Simulation summary

V_O–S complex near the Al₂O₃/GaN(0001) interface, 0.8 Å into the amorphous Al2O3 from interface 1, the Ga face, (0001), of GaN against Al2O3; HISS (remark: one site in one model; a lower structure may be missing; includes a wider rearrangement of the stack; not checked against measurements); sulfur binding energy (positive when bound, relative to the free atom) for a charge-conserving reaction at q = +2: 1.86 eV; Eb vs. free S atom (EF = EV of GaN, positive when bound): 1.86 eV